Pd₇AlGe₂ in I4/mmm, no. 139 by DFT-PBEsol => lowest optical phonon at the zone centre (negative if imaginary) 80.69 cm⁻¹
ordered Cd₀.₂₅Zn₀.₇₅Se₀.₅Te₀.₅ in R3m, no. 160, neutral Se vacancy (V_Se) (next to 4 Zn), 32 atoms per supercell by DFT-HSE06 => mean outward shift of the defect site's first shell of neighbours -0.013 Å, largest shift of a host atom 0.795 Å
Cs2MnSe2 in Ibam, neutral Mn vacancy, 30-atom cell by DFT-HSE06 (remark: not the ground state) => calculated widest gap near the Fermi level 2.204 eV, calculated gap between filled and empty levels 0.401 eV, net spin moment of the cell 23 μB, largest spin moment on one atom 4.459 μB
SnGe3Se3Te in Cm, (010) surface, 4.1 Å film by DFT-r2SCAN => electron affinity 3.9 eV
Al4PAsSb2 in P3m1, (11-20) surface, 4.1 Å film by DFT (LDA) => ionization energy 5.7 eV
Bi₆Sb₃AsSe₄ in P1, no. 1 by DFT (LDA) (remark: doubtful: it includes the strain energy of another functional's geometry) => formation energy -0.1 eV per atom
GdPtP in P6̄m2, no. 187, (112̄0) surface plane, 6.2 Å thick film by DFT-HSE06 => magnetic moment 2.4 μB per atom
ordered Ga₀.₆Al₀.₄P₀.₆Sb₀.₄ in Cm, no. 8, S at the P position (S_P) (site 2 of 2), 1 of 9 replaced by DFT-r2SCAN => substitution energy 0.4 eV
Y₅Ge₃ in P6₃/mcm, no. 193, Au at the Ge position (Au_Ge), 1 of 12 replaced by DFT-HSE06 => density of states within about 0.4 eV of the Fermi level 0.474 states/eV per atom
CaYRh₂ in P4/mmm, no. 123 by r²SCAN+D3(BJ)-ATM => formation energy -0.6 eV per atom
FeCl4 in Cmmm, neutral Fe interstitial, 30-atom cell by DFT-r2SCAN (remark: doubtful: the moment doesn't fit the electron count, so bands are partly filled on this k-mesh) => calculated gap between filled and empty levels 0.000 eV
Cr2PdTe6, neutral Te vacancy in a sheet, 36-atom cell, from the pure elements by PET-OMat-S (machine-learned potential) => formation energy 1.2 eV
Hf₈C₃N₂ in C2/m, no. 12, neutral Hf vacancy (V_Hf) (next to 3 C and 1 N), 26-atom supercell, referenced to the pure elements by DFT-PBEsol => formation energy 5.4 eV
Y₅SnTe₄ in I4/m, no. 87, neutral Y vacancy (V_Y) (next to 1 Sn and 5 Te), 30 atoms per supercell by DFT-r2SCAN => mean outward shift of the defect site's first shell of neighbours -0.035 Å, largest shift of a host atom 0.075 Å
FeCo₃B₄ in Pm, no. 6 by PBEsol+DMFT => largest lasting moment of a d shell in the paramagnet 0.639 μB, largest instantaneous moment of a d shell 1.802 μB
Ti₃CuZn₂ in P4/mmm, no. 123, (1 1 0) surface plane, 7.8 Å thick film by DFT-PBEsol => density of states within about 0.2 eV of the Fermi level 1.302 states/eV per atom
ordered Ga₀.₇₅Al₀.₂₅P₀.₇₅As₀.₂₅ in Pmm2, no. 25, (1 0 0) surface plane, 9.7 Å thick film by DFT-PBEsol => electron affinity 4.6 eV
LaTaN2O in Pmc21, P substituting for N (4-fold site), 1 in 16 by GW (G0W0@r²SCAN) => calculated widest gap near the Fermi level 1.495 eV, calculated gap between filled and empty levels 1.495 eV; vs experiment: undoped LaTaN2O (phase not stated): optical gap = 2.0 eV (powder, diffuse reflectance onset)
Rb2AgCrCl6 in R-3, Se substituting for Cl, 1 in 18 by DFT-r2SCAN (remark: doubtful) => net spin moment of the cell 8 μB, largest spin moment on one atom 2.856 μB
Au8Sn2SiGeSb4 in C2/m by DFT-r2SCAN => density of states within about 0.4 eV of the Fermi level 0.404 states/eV per atom, highest zone-centre vibration of the computed cell 201.2 cm⁻¹
VCl₂I in Amm2, no. 38, Pb at the vanadium position (Pb_V), 1 of 8 replaced by DFT (LDA) => density of states within about 0.4 eV of the Fermi level 0.620 states/eV per atom, spin polarisation near the Fermi level 88.96 %, net spin moment of the cell 12.97 μB, largest spin moment on one atom 1.962 μB
HfMn₂Pt₉ in P4/mmm, no. 123 by BEEF-vdW => density of states within about 0.4 eV of the Fermi level 0.684 states/eV per atom, spin polarisation near the Fermi level 22.61 %, largest spin moment on one atom 3.840 μB
Cs2AgAuCl2Br4 in I4/mmm, (100) surface, 15.1 Å film by DFT-PBEsol => ionization energy 6.1 eV
Sb₆STe₈ in Cm, no. 8, two-dimensional crystal, N = 2 layers by HSE06+D3 (remark: doubtful) => electron affinity 4.5 eV